Calculated properties

With DFT (r2SCAN), we obtain for Ir4La3Mg4 (Immm) a B0 of 88 GPa. Calculations on Ba3Ir2O9 (R-3c) with DFT (r2SCAN) yield a B0 of 79 GPa. With r2SCAN+U, we obtain for Fe3NbNi2O24P6 (R3) a B0 of 140 GPa. With r2SCAN+rVV10, we obtain for Ag3LaSe3 (R-3) a B0 of 48 GPa. With r2SCAN+rVV10, we obtain for C10H9ClN4S (P-1) a B0 of 11 GPa. Calculations on PtRu (P4/nmm) with DFT (r2SCAN) yield a B0 of 298 GPa. Calculations on B3NbY (P2_1/m) with DFT (r2SCAN) yield a B0 of 182 GPa. With DFT (r2SCAN), we obtain for HfRh2Ir (P4/mmm) a B0 of 259 GPa.